formula & case & functional & remark & orders of magnitude by which uptake on Mo(110) is faster than on Ta2O5 at 250 °C & orders of magnitude by which uptake on Mo(110) is faster than on Ta2O5 at 400 °C & orders of magnitude by which uptake on Mo(110) is faster than on Ta2O5 at 550 °C \\
\hline
bare Mo(110) versus amorphous Ta2O5 with 4.7 OH per nm² & initial uptake of MoOF4 with no inhibitor, precursor at 10 Pa & transition-state theory on r2SCAN+rVV10 (no better than guessing on published processes) & this method missed its lab check on sticking probabilities; first steps on ideal surfaces, not a film's selectivity; one patch of a glass that a learned potential made; the slab has a lower form; this approach missed its lab check on selectivity; uptake on Mo(110) may be too high & 0.0 & 0.0 & 0.0 \\